Within PBEsol, OsZr6Sb2 (space group P-62m, No. 189) is found to have a magnetic moment of 0.0 μB per atom.
Within optB86b-vdW, TeIBr (space group Pnma) is found to have a magnetic moment of 0.0 μB per atom.
LiB2C2 (space group P-3m1, No. 164) was studied in r2SCAN, where its magnetic moment equals 0.0 μB per atom.
Within r2SCAN+rVV10, PbC4O4 (space group C2/m, No. 12) is found to have a magnetic moment of 0.0 μB per atom.
Within r2SCAN+rVV10, AuI (space group I41/amd, No. 141) is found to have a magnetic moment of 0.0 μB per atom.
Within r2SCAN+U, MoLi2O3 (space group C2/m, No. 12) is found to have a magnetic moment of 0.0 μB per atom.
GaOBr (space group Pmmn, No. 59) was studied in r2SCAN, where its magnetic moment equals 0.0 μB per atom.
beta-AlLiH4 was studied in r2SCAN+rVV10, where its magnetic moment equals 0.0 μB per atom.
Within r2SCAN, Au3Ac (space group Fm-3m, No. 225) is found to have a magnetic moment of 0.0 μB per atom.
Within r2SCAN, TiScGe (space group I4/mmm, No. 139) is found to have a magnetic moment of 0.5 μB per atom.
Within r2SCAN+rVV10, Ga2Y4Te3 (space group P-3m1, No. 164) is found to have a magnetic moment of 0.0 μB per atom.
KBCN (space group Ima2, No. 46) was studied in r2SCAN+rVV10, where its magnetic moment equals 0.0 μB per atom.
LuPtSn (space group Pnma) was studied in r2SCAN, where its magnetic moment equals 0.0 μB per atom.
MgLiN (space group P4/nmm, No. 129) was studied in rev-vdW-DF2, where its magnetic moment equals 0.0 μB per atom.
Within r2SCAN, CaSn(BO3)2 (space group R-3) is found to have a magnetic moment of 0.0 μB per atom.
Within r2SCAN, L12 Rh3Nb is found to have a magnetic moment of 0.0 μB per atom.
Li2YBi2 (space group P-3m1) was studied in r2SCAN+rVV10, where its magnetic moment equals 0.0 μB per atom.
RbGeI3 (space group P212121, No. 19) was studied in r2SCAN+rVV10, where its magnetic moment equals 0.0 μB per atom.
Rh3LiH8 (space group Pm-3m, No. 221) was studied in PBEsol, where its magnetic moment equals 0.0 μB per atom.
Within r2SCAN, PbSb (space group Pm-3m, No. 221) is found to have a magnetic moment of 0.0 μB per atom.
Within HSE06+D3, MoSe2 (space group P63/mmc, No. 194) is found to have a magnetic moment of 0.0 μB per atom.
Within r2SCAN+rVV10, calcite-type InBO3 is found to have a magnetic moment of 0.0 μB per atom.
Within r2SCAN, GaLuSiO5 (space group Pbam, No. 55) is found to have a magnetic moment of 0.0 μB per atom.
NaAg2Pr3Br12 (space group P3) was studied in r2SCAN+rVV10 (remark: 4f moments left out), where its magnetic moment equals 0.0 μB per atom.